| crystal | symmetry | case | theory | result |
|---|---|---|---|---|
| Y6Rh5Pd | Cmmm | - | r²SCAN+D3(BJ) | heat of formation -0.90 eV atom⁻¹ |
| La6UO12 | R-3, #148 | neutral interstitial H (H(i)), supercell size: 38 atoms | DFT-r2SCAN | cell spin magnetic moment 1 Bohr magnetons; maximum spin magnetic moment on a single atom 0.886 Bohr magnetons |